Computed values

1. NaInGa2S4 (No. 87): HISS (remark: doubtful: the cell and its end members may not have kept one structure) enthalpy of mixing ΔH_mix from the I4/mcm end members InGaS2 and NaGaS2 91.03 meV atom⁻¹